Computed values

DFT-HSE06 run on orthorhombic AlMgAsO [Pca2₁] finished: E_f = -1.56 eV per atom
DFT-r2SCAN run on cubic LuKCs₂Cl₆ [Fm3̄m] finished: E_f = -2.47 eV per atom
AM05 run on rhombohedral Ga₃In₂As₂Sb₃ [R3m] (remark: doubtful: it includes the strain energy of another functional's geometry) finished: E_f = -0.14 eV per atom
DFT (LDA) run on GaAl3As2Sb2 [P-4m2] (remark: doubtful: it includes the strain energy of another functional's geometry) finished: E_f = -0.27 eV per atom